Simulation summary

## o-HfO₂ [#29], Hf monovacancy, charge -1, spin 1/2, about C1 symmetry, nucleus: Hf with 7 O at 1.98 to 2.27 Å, 4.59 Å from the atom with the most spin
PBEsol on HSE06 geometries results
remark: the state is in doubt; the electron may be partly the host's own; the isotropic part lacks core polarization
¹⁷⁷Hf Fermi contact hyperfine interaction: -1.05 MHz
axial hyperfine constant b of hafnium-177 with A∥ = a + 2b: 1.25 MHz